crystal, space group, case, theory, remark, result
Pd2As, "Cmc2_1, orthorhombic", p-type carriers, r²SCAN with spin–orbit coupling, "The undoped crystal's own electrons and holes change the coefficient by 10 μV/K or more up to 10²¹ per cm³ at 300 K, up to 10²¹ at 600 K and up to 10²¹ at 900 K, and the second set's often at heavier doping and lower temperature too. Those values, of which some even have their sign reversed, hang on the overlap, and on giving electrons and holes the same relaxation time. r2SCAN can close a real gap. HSE06 gives these bands no gap", 900 K Seebeck coefficient when doped to 1e+21 carriers per cubic centimeter 7 uV/K
CaAuP, "P6_3/mmc, hexagonal", p-type carriers, HSE06 with spin–orbit coupling, -, 900 K Seebeck coefficient when doped to 1e+18 carriers per cubic centimeter -41 uV/K; 900 K Seebeck coefficient when doped to 1e+19 carriers per cubic centimeter -28 uV/K; 900 K Seebeck coefficient when doped to 1e+20 carriers per cubic centimeter 73 uV/K
ordered Sr0.5Ca0.5SnO3, "Pmn2_1, orthorhombic", p-type carriers, HSE06 with spin–orbit coupling, -, 900 K Seebeck coefficient when doped to 1e+18 carriers per cubic centimeter 838 uV/K; 900 K Seebeck coefficient when doped to 1e+19 carriers per cubic centimeter 639 uV/K; 900 K Seebeck coefficient when doped to 1e+20 carriers per cubic centimeter 441 uV/K; 900 K Seebeck coefficient when doped to 1e+21 carriers per cubic centimeter 246 uV/K
Bi4GeSe7, "P-3m1, trigonal", p-type carriers, r²SCAN with spin–orbit coupling, "The undoped crystal's own electrons and holes change the coefficient by 10 μV/K or more up to 10¹⁸ per cm³ at 300 K, up to 10¹⁹ at 600 K and up to 10²⁰ at 900 K, and the second set's often at heavier doping and lower temperature too. Those values, of which some even have their sign reversed, hang on the gap, and on giving electrons and holes the same relaxation time. r2SCAN usually makes a gap too narrow. HSE06 gives these bands a gap of 0.23 eV", 900 K Seebeck coefficient when doped to 1e+18 carriers per cubic centimeter -38 uV/K; 900 K Seebeck coefficient when doped to 1e+19 carriers per cubic centimeter 17 uV/K
FeRuTe4, "P2/m, monoclinic", n-type carriers, HSE06 with spin–orbit coupling, -, 900 K Seebeck coefficient when doped to 1e+18 carriers per cubic centimeter -456 uV/K; 900 K Seebeck coefficient when doped to 1e+19 carriers per cubic centimeter -562 uV/K; 900 K Seebeck coefficient when doped to 1e+20 carriers per cubic centimeter -371 uV/K; 900 K Seebeck coefficient when doped to 1e+21 carriers per cubic centimeter -188 uV/K
AgBi(SO4)2, R-3, holes, HSE06 with spin–orbit coupling, -, 900 K Seebeck coefficient when doped to 1e+18 carriers per cubic centimeter 820 uV/K; 900 K Seebeck coefficient when doped to 1e+19 carriers per cubic centimeter 622 uV/K; 900 K Seebeck coefficient when doped to 1e+20 carriers per cubic centimeter 423 uV/K; 900 K Seebeck coefficient when doped to 1e+21 carriers per cubic centimeter 223 uV/K
LaSe2 (lanthanum diselenide), "P4/nmm, tetragonal", n-type carriers, r²SCAN with spin–orbit coupling, "The undoped crystal's own electrons and holes change the coefficient by 10 μV/K or more up to 10²¹ per cm³ at 300 K, up to 10²¹ at 600 K and up to 10²¹ at 900 K, and the second set's often at heavier doping and lower temperature too. Those values, of which some even have their sign reversed, hang on the overlap, and on giving electrons and holes the same relaxation time. r2SCAN can close a real gap", 900 K Seebeck coefficient when doped to 1e+18 carriers per cubic centimeter 2 uV/K; 900 K Seebeck coefficient when doped to 1e+19 carriers per cubic centimeter 2 uV/K
BaBiNbO6, "P-31c, trigonal", p-type carriers, HSE06 with spin–orbit coupling, "The holes are so heavy that they may hop rather than move in bands, which the calculation assumes", 900 K Seebeck coefficient when doped to 1e+18 carriers per cubic centimeter 911 uV/K; 900 K Seebeck coefficient when doped to 1e+19 carriers per cubic centimeter 713 uV/K; 900 K Seebeck coefficient when doped to 1e+20 carriers per cubic centimeter 514 uV/K; 900 K Seebeck coefficient when doped to 1e+21 carriers per cubic centimeter 316 uV/K
skippenite (Bi2TeSe2), -, p-type carriers, r²SCAN with spin–orbit coupling, "The undoped crystal's own electrons and holes change the coefficient by 10 μV/K or more up to 10¹⁹ per cm³ at 300 K, up to 10²⁰ at 600 K and up to 10²⁰ at 900 K, and the second set's often at heavier doping and lower temperature too. Those values, of which some even have their sign reversed, hang on the gap, and on giving electrons and holes the same relaxation time. r2SCAN usually makes a gap too narrow. HSE06 gives these bands a gap of 0.19 eV", 900 K Seebeck coefficient when doped to 1e+18 carriers per cubic centimeter -16 uV/K; 900 K Seebeck coefficient when doped to 1e+19 carriers per cubic centimeter 19 uV/K
27R-silicon carbide, -, p-type carriers, r²SCAN with spin–orbit coupling, -, 900 K Seebeck coefficient when doped to 1e+18 carriers per cubic centimeter 741 uV/K; 900 K Seebeck coefficient when doped to 1e+19 carriers per cubic centimeter 542 uV/K; 900 K Seebeck coefficient when doped to 1e+20 carriers per cubic centimeter 346 uV/K; 900 K Seebeck coefficient when doped to 1e+21 carriers per cubic centimeter 159 uV/K
CdSb2O6, "P-31m, trigonal", p-type carriers, HSE06 with spin–orbit coupling, -, 900 K Seebeck coefficient when doped to 1e+18 carriers per cubic centimeter 908 uV/K; 900 K Seebeck coefficient when doped to 1e+19 carriers per cubic centimeter 709 uV/K; 900 K Seebeck coefficient when doped to 1e+20 carriers per cubic centimeter 511 uV/K; 900 K Seebeck coefficient when doped to 1e+21 carriers per cubic centimeter 312 uV/K
AgCu2SbS4, "I-42m, tetragonal", p-type carriers, HSE06 with spin–orbit coupling, -, 900 K Seebeck coefficient when doped to 1e+18 carriers per cubic centimeter 315 uV/K; 900 K Seebeck coefficient when doped to 1e+19 carriers per cubic centimeter 502 uV/K; 900 K Seebeck coefficient when doped to 1e+20 carriers per cubic centimeter 318 uV/K; 900 K Seebeck coefficient when doped to 1e+21 carriers per cubic centimeter 151 uV/K
AgC2N3 (silver dicyanamide), "P3_121, trigonal", n-type carriers, r²SCAN with spin–orbit coupling, -, 900 K Seebeck coefficient when doped to 1e+18 carriers per cubic centimeter -644 uV/K; 900 K Seebeck coefficient when doped to 1e+19 carriers per cubic centimeter -446 uV/K; 900 K Seebeck coefficient when doped to 1e+20 carriers per cubic centimeter -251 uV/K; 900 K Seebeck coefficient when doped to 1e+21 carriers per cubic centimeter -89 uV/K
AgRhS2, "P2_1/m, monoclinic", p-type carriers, HSE06 with spin–orbit coupling, -, 900 K Seebeck coefficient when doped to 1e+18 carriers per cubic centimeter 802 uV/K; 900 K Seebeck coefficient when doped to 1e+19 carriers per cubic centimeter 607 uV/K; 900 K Seebeck coefficient when doped to 1e+20 carriers per cubic centimeter 409 uV/K; 900 K Seebeck coefficient when doped to 1e+21 carriers per cubic centimeter 213 uV/K
Sb2TeSe2, "R-3m, rhombohedral", n-type carriers, r²SCAN with spin–orbit coupling, "The undoped crystal's own electrons and holes change the coefficient by 10 μV/K or more up to 10¹⁸ per cm³ at 600 K and up to 10¹⁹ at 900 K, and the second set's often at heavier doping and lower temperature too. Those values hang on the gap, and on giving electrons and holes the same relaxation time. r2SCAN usually makes a gap too narrow. HSE06 gives these bands a gap of 0.50 eV", 900 K Seebeck coefficient when doped to 1e+18 carriers per cubic centimeter -49 uV/K
Sb4Se3, "R-3m, rhombohedral", p-type carriers, r²SCAN with spin–orbit coupling, "The undoped crystal's own electrons and holes change the coefficient by 10 μV/K or more up to 10²⁰ per cm³ at 300 K, up to 10²⁰ at 600 K and up to 10²⁰ at 900 K, and the second set's often at heavier doping and lower temperature too. Those values, of which some even have their sign reversed, hang on the overlap, and on giving electrons and holes the same relaxation time. r2SCAN can close a real gap. HSE06 gives these bands no gap", 900 K Seebeck coefficient when doped to 1e+18 carriers per cubic centimeter -7 uV/K; 900 K Seebeck coefficient when doped to 1e+19 carriers per cubic centimeter -6 uV/K; 900 K Seebeck coefficient when doped to 1e+20 carriers per cubic centimeter 0 uV/K